Computed values

MS1 gives Mo5W2Ta (#123) a formation energy from the elements of -0.08 eV per atom.

r²SCANh predicts that Y2SeO5 (#39) has a computed direct gap Eg,dir of 4.383 eV.

PBEsol gives CuLiSO4 (#82) a C33 of 80.58 GPa, a C44 of 20.13 GPa, an isotropic Poisson ratio (VRH) of 0.379, a polycrystalline P-wave velocity of 4.769 km s⁻¹, a polycrystalline shear wave velocity of 2.102 km s⁻¹ and a θD from elastic constants of 308.3 K.

N12 gives ScAuSn5 (P4/mmm) (on the lattice of ScAuIn5) (remark: doubtful) a density of states N(E) averaged over approximately EF ± 0.2 eV of 0.700 states/eV per atom.